Simulation summary

rev-vdW-DF2 predicts that the band of the Si-N stretch of NH2 bonded to Si (mixed with the motion of the slab's own bonds; one mode per cell) at the reacting site before the step N-H* + SiCl4 → N-SiCl3* + HCl on β-Si3N4(0001) with 6.0 NH2/nm² and 6.0 NH/nm² (cell area 1.5 nm²) has an average length of the stretching bonds of 1.741 Å.